compound & space group & system & functional & remark & result \\
\hline
tetragonal Co$_2$Ga$_2$IrMn$_2$Ni & P$\bar{4}$m2, No. 115 & Fe$_{\mathrm{Ni}}$ defect, 1 out of 4 & r2SCAN & doubtful & DOS within ~0.4 eV of E$_F$ 0.438 states/eV per atom; electron spin polarization in an energy window around E$_F$ 43.34 %; total magnetic moment per cell 35.1 μB; maximum atom-resolved spin moment 3.468 μB \\
rhombohedral Co-Pt-Al compound CoPt$_2$Al$_4$ & R$\bar{3}$m, No. 166 & neutral Al$_{\mathrm{Pt}}$ defect, 28-atom supercell & OFR2 & - & DOS within ~0.4 eV of E$_F$ 0.349 states/eV per atom \\
W2Cr2CN3 & P-6m2 & - & MS0 & - & DOS within ~0.4 eV of E$_F$ 0.543 states/eV per atom \\
tetragonal copper chromium selenide (CuCr$_5$Se$_8$) & I$\bar{4}$m2, No. 119 & - & LDA & - & DOS within ~0.4 eV of E$_F$ 0.363 states/eV per atom; electron spin polarization in an energy window around E$_F$ 68.28 %; maximum atom-resolved spin moment 3.275 μB \\
RhPd3Te6 & R3 & Br substituting for Te (site 2 of 2), 1 in 18 & r2SCAN & - & DOS within ~0.4 eV of E$_F$ 0.531 states/eV per atom \\
orthorhombic Sr-Au-In compound Sr$_2$AuIn$_7$ & Cmm2, No. 35 & Ba$_{\mathrm{Sr}}$ defect (next to 16 In), 1 out of 6 & PBEsol & - & DOS within ~0.4 eV of E$_F$ 0.322 states/eV per atom \\
Ba3Sr3AgZn2 & P31m & - & TASK & - & DOS within ~0.4 eV of E$_F$ 1.097 states/eV per atom \\
TiTaRu6 & P4/mmm & neutral C interstitial, 32-atom cell & r²SCAN+SOC & - & DOS within ~0.4 eV of E$_F$ 0.962 states/eV per atom \\